crystal; space group; method; result
K3VO4; I-42m; r2SCAN; "mh (∥ ab) 16 mₑ; mh* along c 4.8 mₑ"
RhAgF5; C2/c, no. 15; r2SCAN; "Fermi-level DOS projected onto Ag 4d orbitals (per eV per Ag atom) 0.50; Fermi-level DOS projected onto Rh 4d orbitals (per eV per Rh atom) 0.98; Fermi-level DOS projected onto F 2p orbitals (per eV per F atom) 0.13"
Ru2LiO4; Pnma, no. 62; r2SCAN; ρλ figure of merit along the worst transport axis 312 ×10⁻¹⁶ Ω m²
Y6AsTe2Se3; C2/m, no. 12; r²SCAN+rVV10; "ε″ (interband, 0.5 eV) 67; ε″ (interband, 0.75 eV) 48; ε″ (interband, 1 eV) 21; ε″ (interband, 1.25 eV) 12; ε″ (interband, 1.5 eV) 7.2; ε″ (interband, 2 eV) 3.6"